| Compound | Symmetry | Case | Theory | Remark | Result |
|---|---|---|---|---|---|
| B4N2PAs | Pmm2 | - | r2SCAN+rVV10 | - | calculated E$_{g}$ (direct) 0.208 eV |
| W$_{3}$V | Immm, no. 71 | - | DFT (PBEsol) | - | intrinsic resistivity at 300 K 4.1 micro-ohm cm |
| AgSrO$_{2}$ | C2/m, no. 12 | under uniaxial strain of +2.4% in the [001] direction | DFT (PBEsol) | doubtful | average high-frequency dielectric constant 10.66; isotropically averaged refractive index n(λ → ∞) 3.266 |
| Hg$_{2}$Cd$_{3}$SSe$_{4}$ | R3m, no. 160 | - | r2SCAN+SOC | - | atomic volume 28.3 Å³ per atom |